Simulation summary

## (10-10)-oriented Sc3Rh4Zn surface (R-3m), 3.8 Å thin film
DFT-r2SCAN results
electronic density of states near the Fermi level (within about 0.2 eV): 0.514 states/eV per atom

## AgAl, (100) surface slab, roughly 9 Å in thickness, a {110} face of the cubic parent, outermost aluminum substituted with indium
vdW-DF2 results
remark: doubtful
electronic density of states near the Fermi level (within about 0.2 eV): 0.372 states/eV per atom